{"compound": "Hg7ZnTe8", "space_group": "Amm2", "system": "neutral Te interstitial, 32-atom cell", "method": "r2SCAN meta-GGA", "remark": "doubtful: the cell, or its vacuum, may be too small for this result", "largest displacement magnitude among host-lattice atoms [Å]": 1.692}
{"compound": "kyanite (Al2SiO5)", "space_group": "#2", "system": "indium-for-silicon substitution (In_Si) (site 1 of 2), substituted fraction x = 1/4", "method": "DFT (PBEsol)", "M_tot per cell [μ_B]": 1, "max. atomic spin moment m_s [μ_B]": 0.324}
{"compound": "Fe2AlSi", "space_group": "P4/mmm", "system": "(110) surface, 15.7 Å film", "method": "DFT (PBEsol)", "γ_surf [J/m²]": 2.48}
{"compound": "In1 K3 P2", "space_group": "#15", "system": "arsenic-for-phosphorus substitution (As_P), substituted fraction x = 1/8", "method": "HSE06 hybrid DFT", "computed largest energy gap near the Fermi level [eV]": 1.454, "computed highest occupied to lowest unoccupied eigenvalue gap [eV]": 1.454}
{"compound": "Ag1 S1 Se2 Sr1 Y1 (110) surface", "space_group": "#63", "system": "3.9 Å thick layer", "method": "HSE06 hybrid DFT", "computed bandgap energy [eV]": 2.05}
{"compound": "copper germanium telluride", "space_group": "#8", "system": "vanadium-for-germanium substitution, substituted fraction x = 1/5", "method": "HSE06 hybrid DFT", "M_tot per cell [μ_B]": 1.952, "max. atomic spin moment m_s [μ_B]": 2.126}
{"compound": "Ba1 Mn1 P2 Rh1 (100) surface", "space_group": "#119", "system": "5.9 Å thick layer", "method": "MACE-MPA-0 (machine-learned potential)", "γ_surf [J/m²]": 1.10}
{"compound": "Ru1 Si3 Th1", "space_group": "#107", "system": "neutral hydrogen in an interstitial position (H_i), 25-atom cell, μ_i = μ_i(pure element)", "method": "DFT (PBEsol)", "ΔE_f [eV]": 0.38}
{"compound": "Ag1 Cu6 (11-20) surface", "space_group": "#148", "system": "6.8 Å thick layer", "method": "HSE06 hybrid DFT", "remark": "doubtful: it includes the strain energy of another functional's geometry", "γ_surf [J/m²]": 1.38}
{"compound": "Bi1 Se1 Sn1", "space_group": "#156", "system": "neutral bismuth vacancy (V_Bi) (next to 3 Bi and 3 Se), 24-atom cell, μ_i = μ_i(pure element)", "method": "DFT-LDA", "ΔE_f [eV]": 1.52}
{"compound": "Li1 Nb3 O12 Sr4", "space_group": "#229", "method": "MACE-MPA-0 (machine-learned potential)", "VRH shear modulus G [GPa]": 69.14, "polycrystalline Young's modulus (Hill) [GPa]": 173.4, "elastic stiffness constant C11 [GPa]": 223.9, "elastic stiffness constant C12 [GPa]": 64.34, "elastic stiffness constant C44 [GPa]": 62.84, "highest Γ-point phonon frequency of the simulation cell [cm⁻¹]": 813.5}
{"compound": "Hf1 S8 Zr3", "space_group": "#166", "method": "HSE06+D3", "computed bandgap energy [eV]": 1.74}
{"compound": "Nb3Si5C8", "space_group": "P3m1", "method": "DFT-LDA", "electronic DOS in a window of about ±0.4 eV centered on the Fermi energy [states/eV per atom]": 0.350}
{"compound": "Al6P3As2Sb", "space_group": "Cm", "method": "r2SCAN meta-GGA", "lattice constant a [Å]": 13.27, "lattice parameter b [Å]": 4.001, "unit-cell parameter c [Å]": 11.32}
{"compound": "TaNb5", "space_group": "F-43m", "method": "HISS", "bulk elastic modulus [GPa]": 201}
{"compound": "Ge5Si3C2", "space_group": "Imm2", "system": "(010) surface, 7.3 Å film", "method": "HISS", "computed bandgap energy [eV]": 0.00}
{"compound": "Al8 Cu4 Zr1", "space_group": "#12", "system": "gallium-for-aluminum substitution (Ga_Al) (12-fold site), substituted fraction x = 1/16", "method": "HSE06 hybrid DFT", "electronic DOS in a window of about ±0.4 eV centered on the Fermi energy [states/eV per atom]": 0.279}
{"compound": "Ba2PN3", "space_group": "P-1", "method": "r2SCAN meta-GGA", "E_f [eV atom⁻¹]": -1.11}
{"compound": "Mo2 Nb3 Ta3", "space_group": "#166", "method": "PET-OMat-S (machine-learned potential)", "VRH shear modulus G [GPa]": 34.03, "polycrystalline Young's modulus (Hill) [GPa]": 96.53, "highest Γ-point phonon frequency of the simulation cell [cm⁻¹]": 221.3, "ΔH_mix relative to Ta3Mo5 (Im-3m) and Ta3Nb5 (Im-3m) [meV/atom]": 17.28, "ν_VRH": 0.418, "polycrystalline P-wave velocity [km/s]": 4.500}
{"compound": "Ga4 Ir1 Pd3 Y2", "space_group": "#115", "system": "aluminum-for-gallium substitution (Al_Ga) (site 2 of 3), substituted fraction x = 1/12", "method": "PET-MAD-S 1.6 (machine-learned potential)", "substitution energy [eV]": -0.25}
{"compound": "Al5 In3", "space_group": "#38", "method": "DFT (PBEsol)", "crystal density [g/cc]": 4.809, "average nearest-neighbour interatomic distance [Å]": 2.852, "lattice constant a [Å]": 4.578, "lattice parameter b [Å]": 5.908, "unit-cell parameter c [Å]": 12.24, "avg. distance from Al to its 12 NNs [Å]": 3.101}
{"compound": "Hf3 Pt1 S4 Te4", "space_group": "#10", "system": "2D form, 2-layer", "method": "rev-vdW-DF2", "electronic DOS in a window of about ±0.2 eV centered on the Fermi energy [states/eV per atom]": 0.288}
{"compound": "Cu2 P1 Se4 (101) surface", "space_group": "#121", "system": "9.7 Å thick layer", "method": "SevenNet-l3i5 (machine-learned potential)", "γ_surf [J/m²]": 0.11}
{"compound": "Pd4 Sc1 Sn2 Y1", "space_group": "#166", "method": "DFT (PBEsol)", "remark": "without LO-TO splitting", "highest-frequency Γ mode without LO–TO splitting [cm⁻¹]": 239}